Computed values

Crystal, System, Functional, Remark, Result
"a-SiO₂ surface, OH coverage 4.1 nm⁻²", "reaction O-H* + (O)2GaEt* → (O)3Ga* + C2H6 (later ligand exchange; following O-H* + GaEt3 → O-GaEt2* + C2H6 and then O-H* + O-GaEt2* → (O)2GaEt* + C2H6; the grafted Ga is bonded to two O of the surface), surface cell area 1.45 nm²", r2SCAN+rVV10, may be largely strain; one patch of a glass that a learned potential made, zero-point correction to the reaction energy (to the separated products) -0.04 eV
chlorinated m-HfO₂(1̄11) with Cl coverages of 2.3 nm⁻² terminal and 6.9 nm⁻² bridging, "etch step *HfCl3 + *O + HF(g) + H2O(g) → *HfCl3-F + *O-H + H2O(g) (HF splitting its H-F bond over HfCl3 and O, with H2O as the proton's relay), surface unit cell of 1.31 nm²", r2SCAN+rVV10, includes the strain of a crowded layer, zero-point correction to the reaction energy (from the separated reactants to the separated products) 0.10 eV
(100) silicon with a 2×1 dimer reconstruction and every dimer atom singly F-terminated, "etch step (*Si)2SnF2 + F2(g) → (*Si)SnF3 + *SiF (F2 breaking the Sn-Si back bond; once the site has reacted with 1 F2; Sn in place of the reacting Si atom), 1.18 nm² supercell", r2SCAN+rVV10, -, zero-point correction to the reaction energy (from the separated reactants to the product) 0.05 eV
otherwise hydrogen-covered 4H-SiC(0001), "reaction SiH4(g) → SiH3* + H* (dissociative adsorption) at two neighbouring top atoms (bare Si and bare Si), surface cell area 0.98 nm²", r2SCAN+rVV10, its electronic state is in doubt, zero-point correction to the reaction energy (from the separated reactants to the product) 0.09 eV
otherwise clean (2×1)-Si(001) with a lone Ge atom right below the active site, "reaction Cl* + H* → HCl(g) (recombinative desorption) at the two atoms of one dimer (Si-Cl and Si-H), surface cell area 2.36 nm²", r2SCAN+rVV10, -, zero-point correction to the reaction energy (to the separated products) -0.08 eV
bare Cu(110), "etch step HBr(g) → Br (on 2 Cu) + H (on 3 Cu) (HBr breaking its H-Br bond), 1.08 nm² cell", r2SCAN+rVV10, -, zero-point correction to the reaction energy (from the separated reactants to the product) 0.02 eV
"Ge(100)-(2×1), with one H on each dimer atom", "etch step (*Ge)2(*GeH)GeH + F(g) → (*Ge)2(*GeH)Ge• + HF(g) (F• taking H), 1.28 nm² cell", r2SCAN+rVV10, -, zero-point correction to the reaction energy (from the separated reactants to the separated products) 0.05 eV
"TiN(111), with a full layer of O in the places of the next N, and H on one O in three", "reaction O-H* + Hf(NMe2)4 → O-Hf(NMe2)3* + HNMe2 (first ligand exchange), surface cell area 0.93 nm²", r2SCAN+rVV10, other bonds change too, zero-point correction to the reaction energy (from the separated reactants to the separated products) 0.03 eV
clean Ir(111), "reaction SiHMe3 → SiMe3* + H* (dissociative adsorption), surface cell area 1.02 nm²", r2SCAN+rVV10, -, zero-point correction to the reaction energy (from the separated reactants to the product) -0.05 eV
"SiN:H (Si-rich, amorphous, H content 13 at.%, model Si₅₂N₅₆H₁₆)", "reaction Si-Si + HF → Si-F + H-Si of one molecule with one Si-Si bond, at one representative 2.34 Å bond, attacked Si coordinated to 3 N and 1 Si, leaving Si coordinated to 3 N and 1 Si at 94°, 101° and 129° to that bond", r2SCAN+rVV10, the glass is a bond-switching model; other bonds change too, zero-point correction to the reaction energy (from the free gas and the empty glass) 0.09 eV
"AlN(10-10), with one NH2 on each top Al and one H on each top N", "etch step *Al + *NH2 + HF(g) → *Al-F + NH3(g) (HF turning NH2 into NH3), 0.93 nm² cell", r2SCAN+rVV10, -, zero-point correction to the reaction energy (from the separated reactants to the separated products) 0.04 eV
clean (110) surface of RuO₂, "etch step Cl2(g) → 2 Cl (each on 1 Ru) (Cl2 breaking its Cl-Cl bond), surface unit cell of 1.18 nm²", r2SCAN+rVV10, r2SCAN+rVV10's magnetism here may be an artefact, zero-point correction to the reaction energy (from the separated reactants to the product) 0.05 eV
β-Si₃N₄(0001) terminated with 6.0 NH₂/nm² and 6.0 NH/nm², "etch step (*N)2(*NH)Si(NH2) + HI(g) → (*N)2(*NH)SiI + NH3(g) (HI replacing NH2), surface unit cell of 1.50 nm²", r2SCAN+rVV10, -, zero-point correction to the reaction energy (from the separated reactants to the separated products) 0.07 eV
"amorphous Si₂N₂O surface with 1.7 NH₂/nm², 3.4 OH/nm² and 3.4 NH/nm²", "etch step (*NH)2(*O)SiF + HF(g) → (*NH)(*O)SiF2 + *NH2 (HF breaking the Si-N back bond), Si site with initial bond lengths Si–F 1.59 Å, Si–O 1.64 Å, Si–N 1.69 and 1.71 Å, 1.71 Å bond cleaved, 1.18 nm² cell", r2SCAN+rVV10, "its edge-sharing tetrahedra may be unusually reactive; one patch of a glass that a learned potential made; one site of one small amorphous model; the surface is metastable, as it has a lower form", zero-point correction to the reaction energy (from the separated reactants to the product) 0.11 eV
clean Si(001)-2×1 terminated by a monolayer of Ge, "reaction As (second layer) + Ge (top layer) → As (top layer) + Ge (second layer) (direct exchange between the top two layers; the two bonded atoms swap places directly, with no adatom or vacancy to help), surface cell area 2.36 nm²", r2SCAN+rVV10, -, zero-point correction to the reaction energy 0.01 eV
Ru(0001) with 4.0 F/nm² on the terrace, "etch step *RuF5 + *F → RuF6(g) (the Ru is an adatom, and takes F from the terrace), surface unit cell of 1.01 nm²", r2SCAN+rVV10, the open-shell product is less sure, zero-point correction to the reaction energy (to the separated products) 0.00 eV
amorphous Si4O5N2, "reaction Si-N + NH3 → Si-NH2 + H-N of one molecule with one Si-N bond, at one 1.71 Å bond picked as typical, with the attacked Si bonded to 4 N, and the leaving N to 3 Si at angles of 113° and 129° to the bond", r2SCAN+rVV10, a learned potential made the glass; other bonds change too; the attacked bond doesn't fully break, zero-point correction to the reaction energy (from the free gas and the empty glass) 0.19 eV
Au(111) with 5.2 Cl/nm² on the terrace, "etch step *AuCl + *Cl → AuCl2(g) (the Au is an adatom, and takes Cl from the terrace), surface unit cell of 1.16 nm²", r2SCAN+rVV10, the open-shell product is less sure, zero-point correction to the reaction energy (to the separated products) -0.01 eV
W(110) with 5.3 Cl per nm² on its terrace, "etch step *WOCl2 + *Cl → WOCl3(g) (the W is an adatom, and takes Cl from the terrace), 1.13 nm² cell", r2SCAN+rVV10, the open-shell product is less sure, zero-point correction to the reaction energy (to the separated products) -0.03 eV
a-MgSiO₃, "reaction Si-O + HF → Si-F + H-O of one molecule with one Si-O bond, for one 1.65 Å Si–O bond chosen for a low-energy transition state, attacked Si bonded to 4 O, leaving O bonded to 1 Si and 2 Mg at 93° and 113° to that bond", r2SCAN+rVV10, a learned potential made the glass; other bonds change too; the molecule splits at another bond first, zero-point correction to the reaction energy (from the free gas and the empty glass) 0.12 eV
Mo(110) with 3.6 F per nm² on its terrace, "etch step *MoO + *F → MoOF(g) (the Mo is an adatom, and takes F from the terrace), 1.12 nm² cell", r2SCAN+rVV10, the open-shell product is less sure, zero-point correction to the reaction energy (to the separated products) -0.03 eV
amorphous organosilicate dielectric (SiCOH) with a CH₂ bridge fraction of 0.25 (model composition Si₃₂C₁₆O₄₈H₃₂), "reaction Si-O + HCl → Si-Cl + H-O of one molecule with one Si-O bond, for one representative 1.62 Å Si–O bond, attacked Si coordinated by 3 O and 1 C, leaving O by 2 Si, Si–O–Si angle 142°", r2SCAN+rVV10, the glass is a bond-switching model; the attacked bond doesn't fully break, zero-point correction to the reaction energy (from the free gas and the empty glass) 0.15 eV
a-Zr₂Al₂O₇, "reaction Zr-O + H2O → Zr-OH + H-O of one molecule with one Zr-O bond, at a representative 2.38 Å Zr–O bond, with the attacked Zr coordinated by 7 O, and the leaving O by 1 Al and 3 Zr at 87°, 90° and 129° to that bond", r2SCAN+rVV10, a learned potential made the glass; other bonds change too; the molecule splits at another bond first; the attacked bond doesn't fully break, zero-point correction to the reaction energy (from the free gas and the empty glass) 0.16 eV
hydrogenated amorphous silicon carbonitride (SiCN:H) with 39% H (modelled as Si36N22C28H54), "reaction Si-C + NH3 → Si-NH2 + H-C of one molecule with one Si-C bond, at one 1.85 Å bond picked as typical, with the attacked Si bonded to 1 N and 3 C, and the leaving C to 1 H and 3 Si at angles of 104°, 111° and 116° to the bond", r2SCAN+rVV10, the glass is a bond-switching model; other bonds change too, zero-point correction to the reaction energy (from the free gas and the empty glass) 0.15 eV
"Pt(111), with a quarter layer of O in fcc hollows (2×2)", "reaction RuCp2 → C10H9Ru* + H* (dissociative adsorption), surface cell area 1.07 nm²", r2SCAN+rVV10, its electronic state is in doubt, zero-point correction to the reaction energy (from the separated reactants to the product) -0.16 eV